First-principles data

Q: What does DFT-LDA give for the Co2AsSb(010) surface (#8) (t_film = 11.0 Å)?
A: The E_vac − EF is 4.99 eV.

Task: estimate the DFT (PBE) result for a thin film exposing the (001) face of NbC (t ≈ 9 Å, outermost Nb atoms replaced with Cr).
Answer: E_vac − EF 4.62 eV

Task: estimate the optB88-vdW result for the Pt2Ge3(100) surface (#62) (t_film = 8.2 Å).
Answer: E_vac − EF 4.98 eV

Q: What does PBE+rVV10L give for a 2D sheet of TaNbSn4Se12?
A: The E_vac − EF is 5.40 eV.